First-principles data

* Rb2(O2)F6 [P1, triclinic]: r²SCAN + SOC valence spin splitting 0.00 meV, conduction spin splitting 0.00 meV
* BaTeO4 (barium tellurate) [I4_1/a, tetragonal]: r²SCAN + SOC valence spin splitting 0.00 meV, valence spin splitting coefficient α 0.00 eV Å, conduction spin splitting 0.00 meV, conduction spin splitting coefficient α 0.00 eV Å
* Cs4Au2BiSb [Amm2, orthorhombic]: r²SCAN + SOC valence spin splitting 16 meV, valence spin splitting coefficient α 0.12 eV Å, conduction spin splitting 46 meV
* C11H9N5S [P-1, triclinic]: r²SCAN + SOC valence spin splitting 0.00 meV, valence spin splitting coefficient α 0.00 eV Å, conduction spin splitting 0.00 meV, conduction spin splitting coefficient α 0.00 eV Å
* Na3LaAc2Te6 [C2/m, monoclinic]: r²SCAN + SOC valence spin splitting 0.00 meV, valence spin splitting coefficient α 0.00 eV Å, conduction spin splitting 0.00 meV, conduction spin splitting coefficient α 0.00 eV Å
* SrCrO4 (strontium chromate) [I4_1/amd, tetragonal]: r²SCAN + SOC valence spin splitting 0.00 meV, valence spin splitting coefficient α 0.00 eV Å, conduction spin splitting 0.00 meV, conduction spin splitting coefficient α 0.00 eV Å
* RbAcNb2O7 [P4/mmm, tetragonal]: r²SCAN + SOC valence spin splitting 0.00 meV, valence spin splitting coefficient α 0.00 eV Å, conduction spin splitting 0.00 meV, conduction spin splitting coefficient α 0.00 eV Å
* Ag3Sc(AsO4)2 [C2/m, monoclinic]: r²SCAN + SOC valence spin splitting 0.00 meV, valence spin splitting coefficient α 0.00 eV Å, conduction spin splitting 0.00 meV, conduction spin splitting coefficient α 0.00 eV Å
* CaTi2O5 [Cmcm, orthorhombic]: r²SCAN + SOC valence spin splitting 0.00 meV, valence spin splitting coefficient α 0.00 eV Å, conduction spin splitting 0.00 meV, conduction spin splitting coefficient α 0.00 eV Å
* C15H18O5 [P2_1, monoclinic]: r²SCAN + SOC valence spin splitting 0.00 meV, conduction spin splitting 0.00 meV
* RbPaH2Cl8 [P-1, triclinic]: r²SCAN + SOC valence spin splitting 0.00 meV, valence spin splitting coefficient α 0.00 eV Å, conduction spin splitting 0.00 meV, conduction spin splitting coefficient α 0.00 eV Å
* calcite lutetium borate: r²SCAN + SOC valence spin splitting 0.00 meV, valence spin splitting coefficient α 0.00 eV Å, conduction spin splitting 0.00 meV, conduction spin splitting coefficient α 0.00 eV Å
* LiAc2SbO6 [C2/m, monoclinic]: r²SCAN + SOC valence spin splitting 0.00 meV, valence spin splitting coefficient α 0.00 eV Å, conduction spin splitting 0.00 meV, conduction spin splitting coefficient α 0.00 eV Å
* LiBePO4 (lithium beryllium phosphate) [R3, rhombohedral]: r²SCAN + SOC valence spin splitting 0.00 meV, conduction spin splitting 0.00 meV
* Li3Y3ZrO8 [C222]: r²SCAN + SOC valence spin splitting 0.00 meV, conduction spin splitting 0.00 meV
* Te6O11Cl2 [Cmcm]: r²SCAN + SOC valence spin splitting 0.00 meV, valence spin splitting coefficient α 0.00 eV Å, conduction spin splitting 0.00 meV, conduction spin splitting coefficient α 0.00 eV Å
* NaCuZrSe2S [C2/m, monoclinic]: r²SCAN + SOC valence spin splitting 0.00 meV, valence spin splitting coefficient α 0.00 eV Å, conduction spin splitting 0.00 meV, conduction spin splitting coefficient α 0.00 eV Å
* Sr3ScIrO6 [R-3c, rhombohedral]: r²SCAN + SOC valence spin splitting 0.00 meV, valence spin splitting coefficient α 0.00 eV Å, conduction spin splitting 0.00 meV, conduction spin splitting coefficient α 0.00 eV Å
* CsAsP2Se7 [C2, monoclinic]: r²SCAN + SOC valence spin splitting 61 meV, conduction spin splitting 8 meV, conduction spin splitting coefficient α 0.26 eV Å
* N3S3F3 [R-3]: r²SCAN + SOC valence spin splitting 0.00 meV, valence spin splitting coefficient α 0.00 eV Å, conduction spin splitting 0.00 meV, conduction spin splitting coefficient α 0.00 eV Å
* ordered MgSe0.75S0.25 [Pmn2_1, orthorhombic]: r²SCAN + SOC valence spin splitting 2 meV, valence spin splitting coefficient α 0.09 eV Å, conduction spin splitting 0.00 meV
* C12H8N4S4Zn [C2/c]: r²SCAN + SOC valence spin splitting 0.00 meV, valence spin splitting coefficient α 0.00 eV Å, conduction spin splitting 0.00 meV, conduction spin splitting coefficient α 0.00 eV Å
* ordered SrTe0.75S0.25 [P2/c, monoclinic]: r²SCAN + SOC valence spin splitting 0.00 meV, valence spin splitting coefficient α 0.00 eV Å, conduction spin splitting 0.00 meV, conduction spin splitting coefficient α 0.00 eV Å
* AgBi2NbO6 [P2_1/c, monoclinic]: r²SCAN + SOC valence spin splitting 0.00 meV, valence spin splitting coefficient α 0.00 eV Å, conduction spin splitting 0.00 meV, conduction spin splitting coefficient α 0.00 eV Å
* CeVO4F [C2/m]: r²SCAN + SOC valence spin splitting 0.00 meV, valence spin splitting coefficient α 0.00 eV Å, conduction spin splitting 0.00 meV, conduction spin splitting coefficient α 0.00 eV Å
* BaIBr (barium bromoiodide) [Pnma, orthorhombic]: r²SCAN + SOC valence spin splitting 0.00 meV, valence spin splitting coefficient α 0.00 eV Å, conduction spin splitting 0.00 meV, conduction spin splitting coefficient α 0.00 eV Å
* V2O3(SeO4)2 [C2/c, monoclinic]: r²SCAN + SOC valence spin splitting 0.00 meV, valence spin splitting coefficient α 0.00 eV Å, conduction spin splitting 0.00 meV, conduction spin splitting coefficient α 0.00 eV Å
* ordered In0.5Ga0.5Br2 [P2/c, monoclinic]: r²SCAN + SOC valence spin splitting 0.00 meV, valence spin splitting coefficient α 0.00 eV Å, conduction spin splitting 0.00 meV, conduction spin splitting coefficient α 0.00 eV Å
* Cs2AuNbS4 [Fddd, orthorhombic]: r²SCAN + SOC valence spin splitting 0.00 meV, valence spin splitting coefficient α 0.00 eV Å, conduction spin splitting 0.00 meV, conduction spin splitting coefficient α 0.00 eV Å
* ordered Cs0.5K0.5CuI2 [I222, orthorhombic]: r²SCAN + SOC valence spin splitting 98 meV, valence spin splitting coefficient α 0.31 eV Å, conduction spin splitting 0.00 meV, conduction spin splitting coefficient α 0.10 eV Å
* KY2CuS4 [Cmcm, orthorhombic]: r²SCAN + SOC valence spin splitting 0.00 meV, valence spin splitting coefficient α 0.00 eV Å, conduction spin splitting 0.00 meV, conduction spin splitting coefficient α 0.00 eV Å
* Na3MoO4F [Pnma, orthorhombic]: r²SCAN + SOC valence spin splitting 0.00 meV, valence spin splitting coefficient α 0.00 eV Å, conduction spin splitting 0.00 meV, conduction spin splitting coefficient α 0.00 eV Å